PdSi (palladium monosilicide) (#198) by r²SCAN → intrinsic London penetration depth from r²SCAN, with any correction for spin-orbit coupling 101 nm, clean-limit coherence length (r2SCAN, with any SOC correction) 2670 nm, product λ⟨ω²⟩ of EPC constant and mean square phonon frequency in r2SCAN, with any SOC correction 90 meV², r2SCAN logarithmically averaged phonon energy ħω_log, with the spin-orbit coupling correction if any 9.5 meV
InZr4N3 (#194) by r²SCAN → intrinsic London penetration depth from r²SCAN, with any correction for spin-orbit coupling 93 nm, clean-limit coherence length (r2SCAN, with any SOC correction) 1990 nm, product λ⟨ω²⟩ of EPC constant and mean square phonon frequency in r2SCAN, with any SOC correction 512 meV², r2SCAN logarithmically averaged phonon energy ħω_log, with the spin-orbit coupling correction if any 27.6 meV
Y2In3 (#43) by r²SCAN → intrinsic London penetration depth from r²SCAN, with any correction for spin-orbit coupling 81 nm, clean-limit coherence length (r2SCAN, with any SOC correction) 886 nm, twice the first moment of the Eliashberg function α²F(ω) 65.7 meV², r2SCAN logarithmically averaged phonon energy ħω_log, with the spin-orbit coupling correction if any 10.2 meV
Y3NiAl3Ge2 (#189) by r²SCAN → intrinsic London penetration depth from r²SCAN, with any correction for spin-orbit coupling 73 nm, clean-limit coherence length (r2SCAN, with any SOC correction) 1049 nm, product λ⟨ω²⟩ of EPC constant and mean square phonon frequency in r2SCAN, with any SOC correction 216 meV², r2SCAN logarithmically averaged phonon energy ħω_log, with the spin-orbit coupling correction if any 20.3 meV
Zr3N2 (R-3c) by r²SCAN → intrinsic London penetration depth from r²SCAN, with any correction for spin-orbit coupling 75 nm, clean-limit coherence length (r2SCAN, with any SOC correction) 1354 nm, product λ⟨ω²⟩ of EPC constant and mean square phonon frequency in r2SCAN, with any SOC correction 429 meV², ω_log 26.2 meV
Zr4C3O (#65) by r²SCAN → intrinsic London penetration depth from r²SCAN, with any correction for spin-orbit coupling 48 nm, clean-limit coherence length (r2SCAN, with any SOC correction) 1139 nm, product λ⟨ω²⟩ of EPC constant and mean square phonon frequency in r2SCAN, with any SOC correction 867 meV², ω_log 37.4 meV
La3NiGa10 (Pmmm) by r²SCAN → intrinsic London penetration depth from r²SCAN, with any correction for spin-orbit coupling 71 nm, clean-limit coherence length (r2SCAN, with any SOC correction) 1224 nm, twice the first moment of the Eliashberg function α²F(ω) 80.5 meV², r2SCAN logarithmically averaged phonon energy ħω_log, with the spin-orbit coupling correction if any 10.1 meV
Ba3Ag3In (#63) by r²SCAN → intrinsic London penetration depth from r²SCAN, with any correction for spin-orbit coupling 103 nm, clean-limit coherence length (r2SCAN, with any SOC correction) 982 nm, product λ⟨ω²⟩ of EPC constant and mean square phonon frequency in r2SCAN, with any SOC correction 28 meV², r2SCAN logarithmically averaged phonon energy ħω_log, with the spin-orbit coupling correction if any 6.8 meV
Sc5Zr3N8 (#166) by r²SCAN → intrinsic London penetration depth from r²SCAN, with any correction for spin-orbit coupling 39 nm, clean-limit coherence length (r2SCAN, with any SOC correction) 2010 nm, product λ⟨ω²⟩ of EPC constant and mean square phonon frequency in r2SCAN, with any SOC correction 912 meV², r2SCAN logarithmically averaged phonon energy ħω_log, with the spin-orbit coupling correction if any 43.4 meV
Ga2Ti7O6 (C2/m) by r²SCAN → intrinsic London penetration depth from r²SCAN, with any correction for spin-orbit coupling 120 nm, clean-limit coherence length (r2SCAN, with any SOC correction) 791 nm, product λ⟨ω²⟩ of EPC constant and mean square phonon frequency in r2SCAN, with any SOC correction 454 meV², ω_log 26.9 meV
Dy2BC (#12) by r²SCAN → intrinsic London penetration depth from r²SCAN, with any correction for spin-orbit coupling 96 nm, clean-limit coherence length (r2SCAN, with any SOC correction) 1486 nm, product λ⟨ω²⟩ of EPC constant and mean square phonon frequency in r2SCAN, with any SOC correction 715 meV², ω_log 25.4 meV
Zr2Ga3 (#43) by r²SCAN → intrinsic London penetration depth from r²SCAN, with any correction for spin-orbit coupling 69 nm, clean-limit coherence length (r2SCAN, with any SOC correction) 3095 nm, product λ⟨ω²⟩ of EPC constant and mean square phonon frequency in r2SCAN, with any SOC correction 130 meV², ω_log 16.6 meV